Computed values

According to DFT (PBE), a (100)-oriented Ruddlesden–Popper Cs2CdCl4 surface (13.4 Å slab) has an E_vac − E_CBM of 3.1 eV. At the r2SCAN meta-GGA level, a (11-20)-oriented Ga2AlAsSb2 surface (space group P3m1, trigonal) (8.5 Å slab) shows an E_vac − E_CBM of 4.0 eV. According to PBE+D3, a free-standing 2D crystal of calcium cadmium iodide CaCdI4 (space group P2/m, monoclinic) (4L) has an E_vac − E_CBM of 3.9 eV. At the PBE+D3(BJ) level, a free-standing 2D crystal of SnSSe (space group P3m1, trigonal) (5L) (remark: doubtful) shows an E_vac − E_CBM of 5.6 eV. According to LAK, a slab cut parallel to the (010) plane of indium aluminum phosphide InAl2P3 (parent-cubic {110} orientation, with a thickness of about 12 Å) has an E_vac − E_CBM of 4.2 eV. At the DFT (PBEsol) level, a free-standing 2D crystal of In6TeSe3S2 (remark: doubtful) shows an E_vac − E_CBM of 4.5 eV. According to optB88-vdW, a free-standing 2D crystal of ordered Hf0.25Zr0.5Ti0.25Se2 (space group P2/m, monoclinic) (1 layer thick) has an E_vac − E_CBM of 5.5 eV. According to DFT-LDA, a (110)-oriented cubic KBH4 surface (space group F-43m, cubic) (7.1 Å slab) has an E_vac − E_CBM of 1.1 eV. According to PBE0@PBE, the (010) face of aluminum selenide Al2Se3 (space group Cc, monoclinic) (13.4 Å slab) has an E_vac − E_CBM of 3.5 eV. According to r2SCAN meta-GGA, a (11-20)-oriented ordered Cd0.5Zn0.5O surface (space group R3m, rhombohedral) (5.1 Å slab) has an E_vac − E_CBM of 4.4 eV. According to HSE06 hybrid DFT, a (11-20)-oriented ordered In0.5Al0.5As0.5Sb0.5 surface (space group P3m1, trigonal) (8.6 Å slab) has an E_vac − E_CBM of 3.6 eV. According to DFT (PBEsol), a slab cut parallel to the (110) plane of lead tin telluride PbSnTe2 (parent-cubic {100} orientation, thickness of about 10 Å, with replacement of the outermost tin by germanium) has an E_vac − E_CBM of 4.2 eV.